DFT results

We ran SevenNet-0 (machine-learned potential) on Au1 Cu1 Sn2 (space group P-3m1, No. 164) and found that its formation energy per atom is -0.12 eV atom⁻¹.
When C1 Ta1 V1 (space group P3m1, No. 156) is calculated with r2SCAN, the formation energy per atom is -0.61 eV atom⁻¹.
When shandite-type Ni3Sn2S2 is calculated with MACE-MPA-0 (machine-learned potential), the formation energy per atom is -0.38 eV atom⁻¹.
We ran r2SCAN on Be1 Hf3 (space group P6_3/mmc, No. 194) (remark: doubtful: it includes the strain energy of another functional's geometry) and found that its formation energy per atom is 0.15 eV atom⁻¹.
When Ru1 Si2 W1 (space group Fm-3m, No. 225) is calculated with PET-OMAD-S (machine-learned potential), the formation energy per atom is -0.27 eV atom⁻¹.
We ran RPBE on TiMoN (space group R3m) and found that its formation energy per atom is -0.65 eV atom⁻¹.
When C3 Hf1 Ti2 (space group P-3m1, No. 164) is calculated with PBE (remark: doubtful: it includes the strain energy of another functional's geometry), the formation energy per atom is -0.92 eV atom⁻¹.
We ran r2SCAN on N4 Nb1 Ti3 (space group P4/mmm, No. 123) and found that its formation energy per atom is -1.73 eV atom⁻¹.